Simulation summary

The adsorbed product of the step CoCp(CO)2 → Co(C5H5)(CO)* + CO* on bare Cu(100) surface (0.99 nm⁻² coverage) was studied in r²SCAN on r²SCAN+rVV10 geometries (remark: the product may have lower forms), where its surface work function in the presence of the adsorbate equals 4.20 eV.
the gas-phase product complex Mo(N(CH3)2)Cl4·Al(N(CH3)2)2Cl from the ligand exchange MoCl5 + Al(N(CH3)2)3 (multiplicity: doublet) was studied in PBE0-D3(BJ)//ωB97X-D3(BJ) (remark: not checked against measurements), where its H_rel (298 K, separated reactants as zero) equals -232.5 kJ mol⁻¹.
Within PBEsol on HSE06 geometries, Ni substituting for Al in wurtzite aluminium nitride (space group No. 186) (charge -1, spin 1, about Cs symmetry, nucleus: Al with 4 N at 1.84 to 1.91 Å, 3.09 Å from the atom with the most spin, mean of 2 alike) is found to have a ²⁷Al CQ of -4.43 MHz and a spin density integrated over the atom's Voronoi cell of 0.005 electrons.
Within PBEsol on r²SCAN geometries, sodium impurity atoms dissolved in rhodium monosilicide (RhSi) (space group No. 62) (chemical potentials bounded by the elemental phases or spontaneous vacancy formation, competing compounds not considered) (remark: the same calculation in r2SCAN missed its lab check; this route is in doubt) is found to have an equilibrium Ea for Si-vacancy-assisted diffusion from the ground-state site, Rh-rich of 2.20 eV and a Q (V_Si mechanism, equilibrium, Si-rich, from the most stable site) of 5.57 eV.
Within B2GP-PLYP-D3(BJ)//ωB97X-D3(BJ), gaseous CoCp(CO)(OH2) (name: aqua(carbonyl)(cyclopentadienyl)cobalt) (remark: the singlet is spin-contaminated, so the true gap may differ much; a ground state's spin is unsure; spin-contaminated) is found to have a relative electronic energy of the singlet (triplet = 0) of -0.37 eV.
vacancy-compensated Sr-doped Hf0.5Zr0.5O2 (monoclinic, P21/c) with 6.25% Sr on cation sites and 3.12% vacancies on O sites (epitaxial constraint: polar phase (111), biaxial strain +2%, orientation of lowest energy for this phase, 1 SQS, Hf15Zr15Sr2O62) was studied in r²SCAN+rVV10 (remark: not checked against measurements), where its total energy relative to the ferroelectric orthorhombic (Pca2_1) film equals -3.2 meV per formula unit.
An O monovacancy in rutile germanium oxide (space group No. 136) (M_tot = 1 μ_B at q = +1, M_tot = 0 μ_B at q = 0) was studied in r²SCAN + one-dimensional multiphonon theory with HSE06 coupling (remark: one charge is never the lowest (negative U); from an extrapolated curve; other routes probably dominate; depends on where the coupling is taken; such values missed their lab check badly, and real capture can be far faster), where its direct multiphonon-emission cross section for valence-band hole capture at room temperature, q = 0 equals 2.6e-19 cm².
Ca single atom + V_S(top) in free-standing 1H-NbS2 monolayer (adsorption minimum, atom coming from beneath the sheet) was studied in rev-vdW-DF2, where its net atomic charge of Ca from Bader analysis equals 1.46 e, its μ_Ca (Hirshfeld) equals 0.00 μB, its total spin magnetic moment equals 0.0 μB, its shortest Ca–S distance d_min equals 2.58 Å and its shortest Ca–Nb distance d_min equals 3.60 Å.